Simulation summary

Calculations on a single Ru adatom on a 1-ML pseudomorphic Nb overlayer on Mo(110) with RPBE (remark: not checked against measurements; the added element's arrangement is assumed) yield an E$_{a}$ for hopping along the fast-diffusion direction of 0.563 eV.

With DFT-PBEsol, we obtain for a single Mo adatom on W(110) with 0.25 ML Cr substituted into the top layer (remark: not checked against measurements; the added element's arrangement is assumed) an E$_{a}$ for hopping along the fast-diffusion direction of 1.372 eV.

Calculations on a single Ru adatom on 2 ML pseudomorphic Pd/Ru(0001) with RPBE (remark: not checked against measurements; the added element's arrangement is assumed) yield an E$_{a}$ for hopping along the fast-diffusion direction of 0.074 eV.

With HSE06//r2SCAN+rVV10, we obtain for a single Si adatom on bare Si(100), with buckled dimers (p(2×2)) (remark: the same calculation in r2SCAN+rVV10 missed its lab check on barriers; probably depends on the cell's size) an E$_{a}$ for hopping along the fast-diffusion direction of 0.768 eV and a second-lowest directional hopping barrier for surface diffusion of 1.288 eV.

With r2SCAN+rVV10, we obtain for a Ru monomer on Cu(100) (remark: this method missed its lab check on barriers) an E$_{a}$ for hopping along the fast-diffusion direction of 0.730 eV and an adatom–surface atom exchange barrier, E$_{ex}$ of 0.776 eV.

With rev-vdW-DF2, we obtain for a single Ta adatom on bare TaC(100) (remark: the same calculation in r2SCAN+rVV10 missed its lab check on barriers) an E$_{a}$ for hopping along the fast-diffusion direction of 0.185 eV.

Calculations on a Mo monomer on V(110) with RPBE (remark: the same calculation in r2SCAN+rVV10 missed its lab check on barriers; the slab's magnetism may be an artefact) yield an E$_{a}$ for hopping along the fast-diffusion direction of 0.238 eV.

Calculations on a Cu monomer on Ti(0001) with DFT-PBEsol (remark: the same calculation in r2SCAN+rVV10 missed its lab check on barriers; the program warned about an electronic state) yield an E$_{a}$ for hopping along the fast-diffusion direction of 0.029 eV.

With r2SCAN+rVV10, we obtain for a lone Co adatom on an Ag-doped Co(0001) surface (1/4 of top-layer sites substituted) (remark: not checked against measurements; the added element's arrangement is assumed) an E$_{a}$ for hopping along the fast-diffusion direction of 0.720 eV and an adatom–surface atom exchange barrier, E$_{ex}$ of 1.321 eV.

With r2SCAN+rVV10, we obtain for a single Cl adatom on one-layer MoS$_{2}$ (remark: this method missed its lab check on barriers) an E$_{a}$ for hopping along the fast-diffusion direction of 0.290 eV.

With r2SCAN+rVV10, we obtain for a single Ni adatom on Ni(100) (remark: this method missed its lab check on barriers) an E$_{a}$ for hopping along the fast-diffusion direction of 0.759 eV and an adatom–surface atom exchange barrier, E$_{ex}$ of 1.181 eV.

With RPBE, we obtain for a single Pt adatom on two layers of pseudomorphic Ru on Pt(111) (remark: not checked against measurements; the added element's arrangement is assumed) an E$_{a}$ for hopping along the fast-diffusion direction of 0.382 eV.

With r2SCAN+rVV10, we obtain for a Ni monomer on Ta(110) (remark: this method missed its lab check on barriers) an E$_{a}$ for hopping along the fast-diffusion direction of 0.494 eV.

With RPBE, we obtain for a Cu monomer on Pd(100) (remark: the same calculation in r2SCAN+rVV10 missed its lab check on barriers; the slab's magnetism may be an artefact) an E$_{a}$ for hopping along the fast-diffusion direction of 0.609 eV and an adatom–surface atom exchange barrier, E$_{ex}$ of 0.756 eV.

Calculations on a single Rh adatom on 2 ML pseudomorphic Cu/Rh(111) with DFT-PBEsol (remark: not checked against measurements; the added element's arrangement is assumed) yield an E$_{a}$ for hopping along the fast-diffusion direction of 0.111 eV and an adatom–surface atom exchange barrier, E$_{ex}$ of 0.258 eV.

Calculations on a single W adatom on one-layer MoSe$_{2}$ with HSE06//r2SCAN+rVV10 (remark: the same calculation in r2SCAN+rVV10 missed its lab check on barriers; the adatom is metastable, as it's lower once it enters or rearranges the surface; it may sink or react before it hops) yield an E$_{a}$ for hopping along the fast-diffusion direction of 0.306 eV.

With DFT-PBEsol, we obtain for a Ru monomer on Ir(111) (remark: the same calculation in r2SCAN+rVV10 missed its lab check on barriers; functionals disagree on its spin) an E$_{a}$ for hopping along the fast-diffusion direction of 0.354 eV.

Calculations on a single Ti adatom on graphene with rev-vdW-DF2 (remark: the same calculation in r2SCAN+rVV10 missed its lab check on barriers) yield an E$_{a}$ for hopping along the fast-diffusion direction of 0.485 eV.